DFT (r2SCAN) predicts that rhombohedral Rh-Ru-Al compound Rh2RuAl4 (R3m, no. 160) ((0001) in-plane biaxial strain of +1%) has a cell parameter a of 2.845 angstrom, a cell length c of 43.82 angstrom, a density of 6.728 g/cc, an avg. NN distance rNN of 2.549 angstrom, a minimum first-shell distance around Al of 2.540 angstrom and a first-shell Al bond distance (max.) of 2.864 angstrom.
DFT (r2SCAN) gives tetragonal Zr-Nb-Fe compound Zr3NbFe2 (P4/mmm, no. 123) a volume per atom of 17.3 Å³ per atom.
HSE12 gives tetragonal nickel gallium phosphide (Ni5GaP) (P4/mmm, no. 123) (biaxially strained by +1.6% in the (100) plane, cell otherwise fixed) a calculated band-gap energy of 0.00 eV.
GFN1-xTB (tight binding) gives rhombohedral Ga4BP5 (R3m, no. 160) a volume per atom of 20.5 Å³ per atom.
hybrid DFT (HSE06) predicts that hexagonal sodium lead antimonide (NaPbSb) (P6_3mc, no. 186) (remark: doubtful: the gap is so narrow that the bands may be crossed or inverted) has a calculated minimum direct band gap of 1.030 eV.
hybrid DFT (HSE06) gives rhombohedral Tl2BaSe2O8 (R-3m, no. 166) ([0001]–[11-20] shear strain: +5.4%) a calculated band-gap energy of 5.41 eV.
hybrid DFT (HSE06) gives rhombohedral scandium gold selenide (ScAuSe2) (R-3m, no. 166) a calculated minimum direct band gap of 1.965 eV.
DFT (r2SCAN) gives trigonal Hf-Zn-Ni-Al compound Hf2ZnNi3Al2 (P3m1, no. 156) a volume per atom of 14.6 Å³ per atom.